| Crystal | Case | Theory | Remark | Result |
|---|---|---|---|---|
| α-cristobalite SiO2(101) with 4.9 single Si-OH groups per nm² | reaction O-H* + ZrCp(NMe2)3 → O-Zr(C5H5)(NMe2)2* + HNMe2 (first ligand exchange), surface supercell of 1.63 nm² | r2SCAN+rVV10 | the saddle covers only a later part of the step | q_Bader of the reacting O atom at the TS -1.60 e; q_Bader of the reacting H atom at the TS 0.46 e; q_Bader of the reacting Zr atom at the TS 2.30 e; q_Bader of the reacting N atom at the TS -1.18 e |
| amorphous Al2O3 with 7.2 OH/nm² | reaction Ru(tmm)(CO)3 → Ru(tmm)(CO)2* + CO (Ru(tmm)(CO)3 = tricarbonyl(trimethylenemethane)ruthenium), supercell area of 1.11 nm² | r2SCAN+rVV10 | one patch of a glass that a learned potential made; the slab has a lower form | Bader partial charge on the reacting O atom in the transition-state structure -1.42 e; Bader partial charge on the reacting Ru atom in the transition-state structure 0.91 e; Bader partial charge on the reacting C atom in the transition-state structure 1.08 e |
| amorphous HfO2 with 6.7 OH per nm² | reaction AsH3 → AsH2* + H*, 1.19 nm² cell | r2SCAN+rVV10 | one patch of a glass that a learned potential made | Bader partial charge on the reacting O atom in the transition-state structure -1.31 e; Bader partial charge on the reacting Hf atom in the transition-state structure 2.65 e; Bader partial charge on the reacting As atom in the transition-state structure 1.03 e; Bader partial charge on the reacting H atom in the transition-state structure -0.45 e |